Crystal & Method & Remark & Shortest bond from adsorbate Hf to surface N [Å] & Shortest bond from adsorbate Hf to surface Hf [Å] & Shortest bond from adsorbate N to surface Hf [Å] & Hf-N bond length within the adsorbate [Å] & N-H bond length within the adsorbate [Å] \\
\hline
Hf(NH) adsorbed on Hf/N-terminated HfN(100) & rev-vdW-DF2 & the program warned about an electronic state & 2.10 & 3.06 & 2.13 & 1.96 & 1.02 \\